First-principles data

Formula & Space group & System & Functional & Result & measured \\
\hline
NiPdSn2 & P-3m1 & - & DFT (r2SCAN) & density 9.02 g/cm³; energy above competing phases 13 meV/atom; cohesive energy 4.16 eV/atom; states at Fermi level 0.46 per eV per atom & - \\
cadmium gallium oxide spinel & - & - & AFQMC on the volume (with the RPA's size correction) & bulk modulus by AFQMC 183 GPa; volume by AFQMC 11.45 Å³ per atom; correction by AFQMC to the volume 0.4 % & - \\
orthorhombic PdSn & - & - & the RPA on the bulk modulus (on r²SCAN's orbitals) & bulk modulus by the RPA 117 GPa & - \\
Hf3FeCo8 & R3m & - & DFT (r2SCAN) & bulk modulus 184 GPa & - \\
Ga2 Gd3 Ni6 & Im$\bar{3}$m, no. 229 & - & DFT (r2SCAN) & calculated band gap 0.00 eV & - \\
orthorhombic perovskite strontium zirconium trioxide & Pnma, no. 62 & - & G0W0 with spin-orbit coupling & calculated band gap 5.89 eV & - \\
spinel cobalt(II) chromite & - & - & r²SCAN+U & density 5.18 g/cm³; energy above competing phases -81 meV/atom & density = 5.14 g/cm³ (cubic) \\
Al3 Fe1 Mn2(110) surface & P4/mmm, no. 123 & - & DFT (r2SCAN) & work function 4.53 eV & - \\
Ho2 Ni1 Si1(001) surface & Amm2, no. 38 & no spin & DFT (r2SCAN) & surface energy 0.90 J/m² & - \\
B1 Ni3 Y1 Zn1(11$\bar{2}$2) surface & P6/mmm, no. 191 & no spin & DFT (r2SCAN) & surface energy 1.87 J/m² & - \\
Ge1 I3(230) surface & Pnma, no. 62 & - & r²SCAN+rVV10 & surface energy 0.12 J/m² & - \\
Cl1 O2 Ra1 Sb1 & Cmcm, no. 63 & - & hybrid DFT (HSE06) & calculated band gap 3.81 eV & - \\